Simulation summary

* elementary step CHCHCHCHCCH* + * → CHCHCCHCCH* + H* on Ir(100): rev-vdW-DF2 r(C···H) of the scissile bond in the transition structure 1.39 Å, magnitude of the imaginary frequency at the transition state in the rigid-slab approximation 516 cm⁻¹, q_ads(TS), net Bader charge -0.75 e, zero-point energy correction to the forward activation energy -0.19 eV
* decomposition of chemisorbed or physisorbed C2H4 to surface-bound CH2CH and H on Si/Ti-terminated Ti5Si3(0001): rev-vdW-DF2 (remark: the program warned about an electronic state) r(C···H) of the scissile bond in the transition structure 1.43 Å, magnitude of the imaginary frequency at the transition state in the rigid-slab approximation 884 cm⁻¹, q_ads(TS), net Bader charge -1.37 e, zero-point energy correction to the forward activation energy -0.15 eV
* the reaction acac* → CH3C(O)CHC(CH2)O* + H* on Al/Cu-terminated θ-CuAl2(101), acac: acetylacetonate: rev-vdW-DF2 r(C···H) of the scissile bond in the transition structure 1.70 Å, magnitude of the imaginary frequency at the transition state in the rigid-slab approximation 911 cm⁻¹, q_ads(TS), net Bader charge -1.77 e, zero-point energy correction to the forward activation energy -0.19 eV
* the reaction CH3CH2I* → CH2CH2I* + H* on Rh(111) precovered with 9.9 F per nm², 1.01 nm² cell: rev-vdW-DF2 (remark: the barrier may be too high, as the path starts above the reactants' lowest state) r(C···H) of the scissile bond in the transition structure 1.72 Å, magnitude of the imaginary frequency at the transition state in the rigid-slab approximation 718 cm⁻¹, q_ads(TS), net Bader charge 0.69 e, zero-point energy correction to the forward activation energy -0.14 eV